DFT results

GaTe (gallium(II) telluride), 2D sheet | DFT (LDA) | ionization potential (IP): 5.46 eV